Computed values

SiH4 on bare (11-20)-oriented 4H-SiC, non-dissociative adsorption, θ = 0.93 nm⁻² by HSE06-D3//r2SCAN+rVV10 (remark: the same calculation in r2SCAN+rVV10 missed its lab check; at best metastable, as a reacted form is lower in r2SCAN+rVV10) → adsorption energy (negative if bound) -0.78 eV
O vacancy in a stack of amorphous HfO2 and amorphous SiO2 between TiN(001) electrodes with 1.7 more O per nm², 9.1 Å from the electrode's outer plane at interface 1 (with the amorphous HfO2) and 3.2 Å from the boundary between the oxides, in the amorphous HfO2, at a site bonded to 4 Hf, 8.6×10¹³ per cm² by HSE06 (remark: one site in one model; includes a wider rearrangement of the stack; not checked against measurements) → formation energy at the electrode's Fermi level (against O2 molecules) 5.13 eV, scavenging energy to move this site's O into the electrode (negative if favourable) (between the electrode's inner atoms) 6.77 eV, scavenging energy to move this site's O into the electrode (negative if favourable) (in a vacancy of N that the electrode already has) 1.15 eV, energy to move this site's O to the nearer interface (negative if favourable) 0.62 eV
adsorbate-free Cu (111) facet, surface Cu atom (bonded to 9 Cu, and to Mo of the adsorbate; 0.2 Å below the adsorbate-free surface's top heavy atom) beside the adsorbed product of the step MoCl5 → MoCl4* + Cl*, surface coverage 1.14 nm⁻² by r2SCAN on r2SCAN+rVV10 geometries (remark: the product may have lower forms) → Bader charge of Cu (ground state) -0.14 e, Bader charge of Cu (with the core hole, counting its charge) 0.35 e
bare CoSi2(111), ending in a Si-Co-Si trilayer, N atom (bonded to 2 H, and to Si and Co of the surface) of intact adsorbed NH2, coverage 0.91 per nm² by RPBE ΔSCF on r2SCAN+rVV10 geometries (remark: not checked against measurements) → core-level N 1s binding-energy shift (relative to N bonded to 3 H in gaseous NH3, after adding the adsorbate-free surface's work function) -1.72 eV